(100) silicon substrate, originally bare with buckled dimers in a p(2×2) pattern, that has taken up 3.4 × 10¹⁴ HBr/cm², recoil ejection of H from the surface, H coordinated to 1 Si of the surface and sitting 0.62 Å below the top atom, one run after a 3.719 eV kick straight out along the normal, lateral cell area 1.18 nm², 0 K | r²SCAN molecular dynamics | greatest force pulling the H back: 2.99 eV/Å | rise of the H at the greatest force: 0.53 Å | angle of its flight from the normal (as the H comes clear): 27 degrees | kinetic energy of its lateral motion (as the H comes clear): 0.05 eV | kinetic energy of the slab (as the H comes clear): 0.03 eV | largest displacement in the slab (as the H comes clear): 0.07 Å